First-principles data

formula; symmetry; theory; remark; computed band-gap energy [eV]; lab value
KPrS₂; R3̄m, rhombohedral; HSEsol; 4f levels left out; 3.02; -
F₁₁Na₇V₂; C2/m, monoclinic; r2SCAN+U; -; 2.89; -
tellurium disulfide; P3̄m1, trigonal; HSE; -; 0.66; -
BiNaSe₂; R3̄m, rhombohedral; G0W0 with spin-orbit coupling; -; 1.29; -
Ba₃O₉Pa₂Sr; P3̄m1, trigonal; HSE; -; 5.29; -
Ge₃Ni₂SiY₃; I4₁md, tetragonal; r²SCAN; -; 0.00; -
LuNi2Al3; P6/mmm; r²SCAN; -; 0.00; -
fluorite-type strontium chloride; Fm3̄m, cubic; r2SCAN0; -; 7.66; band gap = 7.5 eV